Simulation summary

RPBE//rev-vdW-DF2 run on *CH3OH → *CH3O + *H on Mo(110) predosed with oxygen to 10.7 atoms nm⁻², 1.12 nm² cell (remark: the layer has a lower arrangement that the search missed) finished: activation barrier from the adsorbed reactant = 0.79 eV, energy of the transition state less that on the clean surface, both relative to the gas = 0.41 eV